Computed values

RbCd4Bi2As (space group R-3m) by r2SCAN+rVV10 => formation energy -0.2 eV/atom
CsCl·3H2O (space group P-6, #174) by r2SCAN meta-GGA => formation energy -1.2 eV/atom
BiInSe2Te (space group R3m, #160) by HSE06+D3 => formation energy -0.5 eV/atom
IrLu2Pd (space group Amm2, #38) by r2SCAN meta-GGA => formation energy -0.9 eV/atom